Computed values

an isolated pair of neutral Rh and W atoms, lowest electronic state found, head-on collision, by centre-of-mass energy by scalar-relativistic r²SCAN (remark: not checked against measurements) -> internuclear separation at closest approach for E = 300 eV 0.946 Å, internuclear separation at closest approach for E = 1000 eV 0.721 Å, internuclear separation at closest approach for E = 3000 eV 0.531 Å
two-atom system of uncharged S and Co in free space, lowest-energy state found, zero impact parameter, as a function of c.m. collision energy by scalar-relativistic ωB97M-V (remark: not checked against measurements) -> internuclear separation at closest approach for E = 1 eV 1.530 Å, internuclear separation at closest approach for E = 3 eV 1.466 Å, internuclear separation at closest approach for E = 10 eV 1.326 Å, internuclear separation at closest approach for E = 30 eV 1.122 Å, internuclear separation at closest approach for E = 100 eV 0.879 Å, internuclear separation at closest approach for E = 300 eV 0.685 Å